1. NiCo5S8 [F-43m]: r2SCAN saturation magnetization 0.057 T, spin polarisation P(E_F) 97 %
2. ordered ZnTe0.5Se0.5 [Cm]: r2SCAN+rVV10 highest lattice vibrational frequency 236 cm^-1, frequency of the uppermost LO branch as q → 0 236 cm^-1, centroid of the phonon DOS 141 cm^-1, T_D derived from the average phonon frequency 271 K, maximum phonon gap width Δω_max 0 cm^-1, zero-point energy correction 26.3 meV per atom